According to PET-OMat-S (machine-learned potential), V7W in I4/mmm, no. 139 has a lowest optical phonon frequency at Γ (imaginary shown as negative) of 122.6 1/cm.
According to PBEsol, chalcopyrite ZnSiN2 (+2.4% biaxial strain in (001), no Poisson relaxation) has a lowest optical phonon frequency at Γ (imaginary shown as negative) of 172.2 1/cm, a mean high-frequency relative permittivity of 5.344, a polarization-averaged long-wavelength refractive index of 2.312 and a linear birefringence (e-ray index minus o-ray index) of -0.039. In experiments on ZnSiN2 (Pna21), the refractive index is 2.18 (film, at 676.4 nm, in the basal plane, TM guided mode, assumed to be n_y).
At the PET-MAD-S 1.6 (machine-learned potential) level, YAlF6 in Fm-3m, no. 225 shows a lowest optical phonon frequency at Γ (imaginary shown as negative) of 11.82 1/cm.
At the HSE06+D3 level, Ar in Pm-3n, no. 223 (remark: doubtful: two programs disagree under rVV10) shows a lowest optical phonon frequency at Γ (imaginary shown as negative) of 30.04 1/cm.
At the PET-OMAD-S (machine-learned potential) level, zinc-blende AlSb ([110]–[001] shear strain: +2.25%) shows a lowest optical phonon frequency at Γ (imaginary shown as negative) of 307.7 1/cm.
According to PBEsol, InGa2AlAs4 in Pmm2 (+1.6% biaxial strain in the (001) plane, other dimensions held) has a lowest optical phonon frequency at Γ (imaginary shown as negative) of 53.85 1/cm.
At the HSE06 level, TiNb2N in P4/nmm (on the lattice of HfNb2N) shows a lowest optical phonon frequency at Γ (imaginary shown as negative) of 80.24 1/cm.
At the PBEsol level, Ba2Cd3Ag in R-3m shows a lowest optical phonon frequency at Γ (imaginary shown as negative) of 55.33 1/cm.
At the PBEsol level, Fe3Ge in Fm-3m, no. 225 (under uniaxial strain of +2.4% in the [111] direction, other dimensions fixed) shows a lowest optical phonon frequency at Γ (imaginary shown as negative) of 199.7 1/cm.
At the PBEsol level, NaAg3ZrSe4 in P-43m, no. 215 (+2% biaxial strain in (111), no Poisson relaxation) shows a lowest optical phonon frequency at Γ (imaginary shown as negative) of 41.95 1/cm, a mean high-frequency relative permittivity of 5.820 and a polarization-averaged long-wavelength refractive index of 2.413.
At the PET-OMat-S (machine-learned potential) level, Zr2Ir3Cd2 in R-3m, no. 166 (-2.4% [1-100] uniaxial strain) shows a lowest optical phonon frequency at Γ (imaginary shown as negative) of 65.29 1/cm.
According to PET-MAD-S 1.6 (machine-learned potential), Rb3BAs2 in C2/c, no. 15 (P = 4.5 GPa) has a lowest optical phonon frequency at Γ (imaginary shown as negative) of 44.43 1/cm.
At the r2SCAN level, Al2TeSSe in Cc, no. 9 shows a lowest optical phonon frequency at Γ (imaginary shown as negative) of 54.99 1/cm, a mean high-frequency relative permittivity of 4.950 and a polarization-averaged long-wavelength refractive index of 2.225.
At the PBEsol level, MgHg2Zn3Te6 in P3m1, no. 156 shows a lowest optical phonon frequency at Γ (imaginary shown as negative) of 16.56 1/cm.
According to HSE06+D3, H5NBr2 in Imm2, no. 44 has a lowest optical phonon frequency at Γ (imaginary shown as negative) of 61.11 1/cm.
At the PBEsol level, RbNaNb2O6 in Pm, no. 6 (lattice fixed to that of KNaNb2O6) shows a lowest optical phonon frequency at Γ (imaginary shown as negative) of 25.73 1/cm, a mean high-frequency relative permittivity of 5.577 and a polarization-averaged long-wavelength refractive index of 2.362.
According to r2SCAN+D3(BJ), SnMo3S6Te2 in P3m1 has a lowest optical phonon frequency at Γ (imaginary shown as negative) of 10.42 1/cm.
According to r2SCAN, cubic BAs (under uniaxial strain of +3% in the [001] direction, other dimensions fixed) has a lowest optical phonon frequency at Γ (imaginary shown as negative) of 673.0 1/cm.
At the PBEsol level, MgZr3Cu2NiAl2 in Amm2, no. 38 shows a lowest optical phonon frequency at Γ (imaginary shown as negative) of 123.3 1/cm, a λe-ph of 0.360 and a mean free path of electrons at 300 K of 3.040 nm.
According to r2SCAN, KAuC2 in P4_2/mmc, no. 131 (+2.4% biaxial strain in (001), no Poisson relaxation) has a lowest optical phonon frequency at Γ (imaginary shown as negative) of 24.26 1/cm, a mean high-frequency relative permittivity of 3.703, a polarization-averaged long-wavelength refractive index of 1.924 and a linear birefringence (e-ray index minus o-ray index) of -0.303.
According to PET-MAD-S 1.6 (machine-learned potential), TiNbMoCu in F-43m, no. 216 (ε_biax = -0.5% in the (001) plane) has a lowest optical phonon frequency at Γ (imaginary shown as negative) of 166.9 1/cm.
At the SevenNet-l3i5 (machine-learned potential) level, SrPtAuIn in R3m, no. 160 shows a lowest optical phonon frequency at Γ (imaginary shown as negative) of 61.49 1/cm.
At the PBEsol level, WPd3 in I4/mmm, no. 139 (P = 5 GPa) shows a lowest optical phonon frequency at Γ (imaginary shown as negative) of 131.3 1/cm.
At the PET-MAD-S 1.6 (machine-learned potential) level, AgCu2SiS4 in I-42m, no. 121 shows a lowest optical phonon frequency at Γ (imaginary shown as negative) of 57.78 1/cm.